Calculated properties

Crystal  Space group  Method  ρ_calc [g/cc]  Average nearest-neighbor distance ⟨d_NN⟩ [Å]  Lattice parameter a [Å]  Unit-cell parameter c [Å]  Mean radius of the first coordination shell around the magnesium site [Å]
BaSr2MgSb2O  I4mm  DFT-r2SCAN  4.661  2.716  4.984  17.11  2.027